Simulation summary

An O atom (bonded to 4 In; 3.26 Å from the defect) (the lower in shift of 2 such) at interstitial H (charge +1; as a hydroxyl; nearest metals In at 2.4 Å, In at 2.6 Å, In at 2.7 Å, In at 2.7 Å and Ga at 2.9 Å) in indium gallium oxide (amorphous, 2 In per 1 Ga) was studied in DFT-r2SCAN (remark: not checked against measurements; a learned potential made the glass; without the cell's charged background, about 0.2 eV higher per unit of positive charge; with the core hole its sign may differ), where its O 1s binding energy shift in the initial-state approximation, relative to the O mean in the pristine film equals -0.12 eV and its defect-induced initial-state shift in the O 1s binding energy of the same atom equals 0.10 eV.
Within rev-vdW-DF2, MoOI4 adsorbed on Si-terminated tetragonal MoSi2(112) (remark: this method missed its lab check on binding energies; the surface itself rearranges; some starts fell apart, so it may be short-lived) is found to have a harmonic free energy of adsorption at 10 Pa and 200 °C of -2.63 eV, a harmonic free energy of adsorption at 10 Pa and 300 °C of -2.33 eV and a harmonic free energy of adsorption at 10 Pa and 400 °C of -2.04 eV.
Within ωB97M-V//ωB97X-D3(BJ), the gas-phase dissociative ionization e⁻ + AsH(iPr) → As(iPr)⁺ + H + 2 e⁻ (remark: not checked against measurements) is found to have a thermodynamic energy threshold E_thr at 0 K of 10.75 eV.
Within r2SCAN+rVV10, the reaction Si-O + H2O → Si-OH + H-O of one molecule with one Si-O bond in a-La2Si2O7 (at one 1.59 Å bond picked for a low transition state, with the attacked Si bonded to 4 O, and the leaving O to 1 Si and 2 La at angles of 105° and 141° to the bond) (remark: barely checked against measurements; a learned potential made the glass; other bonds change too; probably about 0.2 eV too low, to judge by coupled cluster on molecules; the search is unsure in glasses with a metal; includes the molecule's move from another atom, where it may react more easily; the attacked bond doesn't fully break; a higher saddle may lie on the way) is found to have a barrier to reaction from the molecule's energetically most favourable state beside the bond of 0.72 eV.
an isolated C⁰–Ne⁰ atom pair (lowest electronic state found, relative to the separate atoms) was studied in scalar-relativistic r2SCAN (remark: not checked against measurements), where its interaction energy at a separation of 2.2 Å equals 0.050 eV and its interaction energy at a separation of 2.4 Å equals 0.003 eV.
Zr replacing Mg in magnesium monoxide (MgO) (charge +2, no free-carrier scattering, 1e20 defects/cm³) was studied in PBEsol (partly with r2SCAN force constants) + T-matrix and Boltzmann transport (remark: the same calculation in r2SCAN missed its lab check on dopants that give free carriers; the defect's scattering is probably a little low), where its lattice thermal conductivity at 300 K with a boundary scattering length of 20 nm equals 15.9 W/m·K, its lattice thermal conductivity at 300 K with a boundary scattering length of 100 nm equals 23.9 W/m·K and its lattice thermal conductivity at 300 K with a boundary scattering length of 1000 nm equals 31.5 W/m·K.
Interstitial Ti in β-Si3N4 (space group P63/m) (net spin 3 μB at charge +1 and 2 μB at charge 0) was studied in HISS (remark: one charge is never the lowest (negative U); such values missed their lab check), where its lattice relaxation energy in charge state +1, starting from the relaxed structure of charge state 0 equals 0.82 eV, its HR factor, q = +1, starting at the q = 0 geometry equals 13, its 1D effective phonon energy ħΩ, charge +1, +1/0 CCD equals 55 meV, its lattice relaxation energy in charge state 0, starting from the relaxed structure of charge state +1 equals 0.56 eV, its HR factor, q = 0, starting at the q = +1 geometry equals 9.9 and its 1D effective phonon energy ħΩ, charge 0, +1/0 CCD equals 42 meV.
the surface reaction Ta(NH)Br3(ads) + H(ads) → Ta(NH)Br2(ads) + HBr(ads) on N-terminated ε-TaN(10-11) was studied in harmonic transition-state theory on r2SCAN+rVV10//rev-vdW-DF2 (remark: the same calculation in rev-vdW-DF2 missed its lab check on barriers; the path may rise further; only an estimate, as no saddle converged), where its 200 °C forward rate constant per site at unit coverages, log10(k/s⁻¹) equals -32.6, its 300 °C forward rate constant per site at unit coverages, log10(k/s⁻¹) equals -24.1, its 400 °C forward rate constant per site at unit coverages, log10(k/s⁻¹) equals -18.1 and its log₁₀(k_−1/s⁻¹), reverse step, per site with θ = 1 for each reacting adsorbate, T = 300 °C equals -10.2.
a co-substituted Mg/Hf pair on two Al sites at the 180° ferroelectric domain wall parallel to (10-10) in wurtzite AlN (the zigzag inversion boundary IDB*, charge 0, defect at (0.333, 0.667, 0) and (-0.333, 0.333, -0.5) of the non-polar parent's cell, one defect per 93 Å² of wall) was studied in r2SCAN on r2SCAN+rVV10 geometries (remark: not checked against measurements), where its trapping energy of the defect at the domain wall, positive if attractive equals 0.048 eV and its abs(E_domain 1 − E_domain 2) of the defect equals 0.071 eV.
The reaction RuO4 → Ru* + O* + O* + O* + O* (in which further bonds part too) on bare C54-phase TiSi2(001) (1.57 nm² cell) was studied in RPBE//r2SCAN+rVV10 (remark: r2SCAN+rVV10 missed its lab check on barriers; a higher saddle may lie on the way; a lower path may exist; other bonds change too; the slab has a lower form), where its apparent activation energy relative to the separated reactants equals -7.84 eV and its largest local barrier along the path, from an on-path minimum equals 0.00 eV.
Within HISS, interstitial Cl in amorphous In-Ga-Zn-O with an In:Ga:Zn atomic ratio of 1:1:4 (at a site where it rests at charge -1 as a chloride ion, with Cl bonded to Zn at 2.42 Å, In at 2.60 Å, Zn at 2.71 Å, Fermi level at the conduction band minimum, against ½Cl2) (remark: a learned potential made the glass; not checked against measurements; one site in one model) is found to have a ΔEf (charge -1) of -1.93 eV.
Within LAK on r2SCAN geometries, an O atom (neighbours Zn at 2.00 Å (which has 4 O), Zn at 2.06 Å (5 O), In at 2.13 Å (5 O), In at 2.19 Å (6 O); H at 2.25 Å; 2.24 Å from the defect) at interstitial H (charge 0; as H on metal; nearest metals Zn at 1.8 Å, Zn at 1.8 Å, Zn at 1.9 Å, Zn at 2.8 Å and In at 3.2 Å) in indium zinc oxide (amorphous, 1 In per 2 Zn) (remark: a learned potential made the glass; this form is never the stable one in HSE06) is found to have an isotropic hyperfine interaction constant of the ¹⁷O nucleus of -41.9 MHz, a smallest-magnitude ¹⁷O A-tensor principal component of -24.7 MHz, a ¹⁷O hyperfine coupling Ayy (intermediate-magnitude principal value) of -25.2 MHz and a ¹⁷O hyperfine coupling Azz (largest-magnitude principal value) of -75.7 MHz.